Relaxed structures from a DFT study of Mg substituting for Al at the Σ3 (111)[1-10] symmetric tilt grain boundary in CsCl-type NiAl

They can include metastable forms and reference structures, such as a clean host or a free molecule. Learned potentials proposed many of the starting structures, and made any amorphous part.

A bicrystal and its third vector (Al63MgNi64), relaxed in r2SCAN:
128
Lattice="8.0999 0 0 4.05 7.0148 0 0 0 27.1718" pbc="T T T"
Al 1.017 0.587 0
Al 5.067 0.588 0
Al 3.042 4.095 0
Al 7.092 4.095 0
Ni 5.067 2.926 1.183
Ni 9.117 2.925 1.182
Ni 7.092 6.433 1.182
Ni 11.142 6.433 1.182
Al 3.042 1.756 1.757
Al 7.092 1.756 1.757
Al 5.067 5.264 1.757
Al 9.117 5.264 1.755
Ni 1.017 0.587 2.581
Ni 5.066 0.587 2.58
Ni 3.042 4.095 2.58
Ni 7.092 4.095 2.58
Al 5.067 2.926 3.524
Al 9.117 2.926 3.524
Al 7.092 6.433 3.524
Al 11.142 6.433 3.524
Ni 3.042 1.757 4.288
Ni 7.093 1.757 4.289
Ni 5.067 5.265 4.289
Ni 9.117 5.264 4.285
Al 1.018 0.588 5.115
Al 5.067 0.588 5.112
Al 3.042 4.095 5.111
Al 7.093 4.095 5.112
Ni 5.068 2.926 5.974
Ni 9.118 2.927 5.975
Ni 7.093 6.434 5.975
Ni 11.143 6.434 5.975
Al 3.042 1.757 6.78
Al 7.093 1.757 6.78
Al 5.067 5.265 6.78
Al 9.117 5.264 6.778
Ni 1.018 0.587 7.592
Ni 5.068 0.586 7.583
Ni 3.04 4.096 7.583
Ni 7.094 4.096 7.584
Al 5.067 2.926 8.44
Al 9.117 2.926 8.448
Al 7.092 6.433 8.448
Al 11.142 6.433 8.448
Ni 3.04 1.756 9.274
Ni 7.094 1.756 9.273
Ni 5.067 5.266 9.274
Ni 9.117 5.264 9.273
Al 1.017 0.588 10.048
Al 5.067 0.589 10.039
Al 3.044 4.094 10.039
Al 7.091 4.094 10.039
Ni 5.067 2.926 10.936
Ni 9.117 2.923 10.978
Ni 7.09 6.435 10.977
Ni 11.146 6.435 10.977
Al 3.047 1.76 11.807
Al 7.088 1.76 11.806
Al 5.068 5.26 11.806
Al 9.118 5.264 11.792
Ni 5.067 0.542 12.384
Ni 1.018 0.588 12.396
Ni 3.003 4.118 12.384
Ni 7.132 4.118 12.384
Mg 5.067 2.926 13.586
Al 9.117 2.924 13.586
Al 7.091 6.434 13.586
Al 11.144 6.434 13.586
Ni 5.067 0.542 14.787
Ni 1.017 0.588 14.776
Ni 3.002 4.118 14.788
Ni 7.132 4.118 14.788
Al 3.047 1.759 15.365
Al 7.088 1.759 15.365
Al 5.067 5.259 15.365
Al 9.117 5.264 15.38
Ni 5.067 2.926 16.236
Ni 9.117 2.923 16.195
Ni 7.089 6.435 16.195
Ni 11.145 6.435 16.195
Al 1.017 0.588 17.124
Al 5.067 0.59 17.132
Al 3.044 4.094 17.133
Al 7.091 4.094 17.133
Ni 3.04 1.756 17.899
Ni 7.094 1.756 17.898
Ni 5.067 5.266 17.898
Ni 9.117 5.264 17.898
Al 5.067 2.926 18.732
Al 9.117 2.926 18.724
Al 7.092 6.433 18.724
Al 11.142 6.434 18.724
Ni 1.016 0.588 19.58
Ni 5.066 0.585 19.588
Ni 3.041 4.096 19.588
Ni 7.094 4.096 19.589
Al 3.042 1.757 20.392
Al 7.092 1.757 20.392
Al 5.067 5.265 20.392
Al 9.117 5.264 20.393
Ni 5.067 2.926 21.198
Ni 9.117 2.926 21.197
Ni 7.092 6.433 21.197
Ni 11.142 6.433 21.197
Al 1.017 0.587 22.057
Al 5.067 0.587 22.06
Al 3.042 4.095 22.06
Al 7.092 4.095 22.06
Ni 3.042 1.756 22.882
Ni 7.092 1.756 22.883
Ni 5.068 5.264 22.883
Ni 9.118 5.264 22.886
Al 5.067 2.926 23.648
Al 9.117 2.926 23.648
Al 7.092 6.433 23.648
Al 11.142 6.433 23.648
Ni 1.017 0.587 24.591
Ni 5.067 0.587 24.592
Ni 3.042 4.095 24.592
Ni 7.092 4.095 24.592
Al 3.042 1.756 25.415
Al 7.092 1.756 25.415
Al 5.067 5.264 25.415
Al 9.117 5.264 25.417
Ni 5.067 2.926 25.989
Ni 9.117 2.925 25.99
Ni 7.092 6.433 25.99
Ni 11.142 6.433 25.99

A bicrystal and its third vector (Al31MgNi32), relaxed in r2SCAN:
64
Lattice="4.05 0 0 0 7.0148 0.0006 -0.0001 0.0022 27.2199" pbc="T T T"
Al 1.015 0.586 0
Al 3.039 4.093 0.001
Ni 1.015 2.923 1.184
Ni 3.04 6.431 1.183
Al 3.04 1.755 1.757
Al 1.015 5.262 1.756
Ni 1.015 0.586 2.583
Ni 3.04 4.094 2.581
Al 1.015 2.926 3.524
Al 3.04 6.433 3.524
Ni 3.04 1.756 4.289
Ni 1.016 5.265 4.287
Al 1.015 0.587 5.116
Al 3.041 4.095 5.113
Ni 1.016 2.926 5.973
Ni 3.04 6.434 5.973
Al 3.04 1.757 6.78
Al 1.015 5.265 6.779
Ni 1.015 0.587 7.592
Ni 3.04 4.098 7.583
Al 1.015 2.928 8.439
Al 3.04 6.435 8.446
Ni 3.04 1.757 9.275
Ni 1.015 5.269 9.276
Al 3.041 4.096 10.04
Al 1.016 0.593 10.051
Ni 1.017 2.927 10.933
Ni 3.042 6.44 10.967
Al 3.042 1.765 11.809
Al 1.016 5.261 11.797
Ni 1.017 0.543 12.4
Ni 3.041 4.15 12.384
Mg 1.017 2.923 13.61
Al 3.042 6.441 13.611
Ni 1.017 0.543 14.822
Ni 3.042 4.149 14.836
Al 3.042 1.765 15.413
Al 1.017 5.261 15.423
Ni 1.017 2.927 16.287
Ni 3.042 6.44 16.254
Al 1.016 0.594 17.17
Al 3.041 4.096 17.181
Ni 3.041 1.758 17.947
Ni 1.016 5.27 17.943
Al 1.016 2.93 18.783
Al 3.041 6.437 18.775
Ni 1.016 0.589 19.629
Ni 3.041 4.1 19.637
Al 3.041 1.76 20.441
Al 1.016 5.268 20.442
Ni 1.016 2.929 21.249
Ni 3.041 6.436 21.247
Al 1.016 0.59 22.105
Al 3.04 4.098 22.108
Ni 3.04 1.759 22.932
Ni 1.015 5.267 22.934
Al 1.015 2.929 23.697
Al 3.04 6.436 23.696
Ni 1.014 0.59 24.638
Ni 3.039 4.098 24.64
Al 3.039 1.759 25.464
Al 1.014 5.267 25.465
Ni 1.013 2.927 26.037
Ni 3.039 6.435 26.037

A bicrystal and its third vector (Al15MgNi16), relaxed in r2SCAN:
32
Lattice="4.05 0 0.0003 2.025 3.5074 0.0001 0.0018 -0.0003 27.3559" pbc="T T T"
Al 1.016 0.59 0.001
Ni 5.066 2.928 1.185
Al 3.041 1.759 1.761
Ni 1.016 0.59 2.584
Al 5.067 2.928 3.526
Ni 3.043 1.759 4.292
Al 1.017 0.59 5.117
Ni 5.067 2.928 5.976
Al 3.042 1.759 6.787
Ni 1.017 0.59 7.594
Al 5.067 2.928 8.447
Ni 3.043 1.759 9.288
Al 1.018 0.59 10.057
Ni 5.068 2.928 10.935
Al 3.044 1.759 11.818
Ni 1.019 0.59 12.403
Mg 5.069 2.927 13.679
Ni 1.019 0.589 14.955
Al 3.044 1.758 15.539
Ni 5.069 2.927 16.423
Al 1.019 0.589 17.3
Ni 3.044 1.758 18.07
Al 5.069 2.927 18.91
Ni 1.019 0.589 19.763
Al 3.044 1.758 20.571
Ni 5.069 2.927 21.382
Al 1.019 0.589 22.241
Ni 3.044 1.758 23.065
Al 5.069 2.927 23.831
Ni 1.019 0.589 24.773
Al 3.044 1.758 25.596
Ni 5.069 2.928 26.173
